Q: What does DFT-PBEsol give for the trigonal Mn3 Pt1 Rh2 (10-10) surface (No. 164) (3.7 Å slab)?
A: The net magnetization is 2.17 μB per atom.

Q: What does WC give for the (0001) surface of EuOF (R-3m) (12.8 Å film)?
A: The net magnetization is 2.00 μB per atom.

Q: What does BEEF-vdW give for the tetragonal Fe1 Pt5 Zn4 (101) surface (No. 123) (11.1 Å slab)?
A: The net magnetization is 0.36 μB per atom.

Q: What does DFT-PBEsol give for a (110)-oriented slab of Mg2 Mn1 S6 Sc2 (about 10 Å thick, orientation given in the ordered crystal's axes, with tellurium in place of the outermost sulfur)?
A: The net magnetization is 0.45 μB per atom.

Task: estimate the hybrid DFT (HSE06) result for MgTbNi (Cmcm).
Answer: net magnetization 2.13 μB per atom

Q: What does hybrid DFT (HSE06) give for tetragonal Al2 Co1 Cu2 (No. 107)?
A: The net magnetization is 0.30 μB per atom.

Q: What does DFT-PBEsol give for a (100) film of FeRh2Ge (about 8 Å thick (on the ordered crystal's own axes), with Ru for the outermost Fe)?
A: The net magnetization is 0.60 μB per atom.

Q: What does hybrid DFT (HSE06) give for Mo2CrPdN (P4/mmm) (remark: doubtful)?
A: The net magnetization is 0.23 μB per atom.

Q: What does DFT (r2SCAN) give for a (100)-oriented slab of Mn1 Si1 Sr1 (about 10 Å thick, orientation given in the ordered crystal's axes, with calcium in place of the outermost strontium)?
A: The net magnetization is 0.85 μB per atom.

Task: estimate the SOGGA result for the rhombohedral Co1 Cu3 Ni1 (11-20) surface (No. 160) (7.4 Å slab).
Answer: net magnetization 0.39 μB per atom

Task: estimate the DFT-PBEsol result for tetragonal Co1 Mn2 Ni1 (No. 119) (remark: doubtful).
Answer: net magnetization 0.32 μB per atom

Task: estimate the DFT (LDA) result for the monoclinic Bi1 O6 Pb2 Ru1 (001) surface (No. 14) (16.6 Å slab) (remark: not the ground state).
Answer: net magnetization 0.22 μB per atom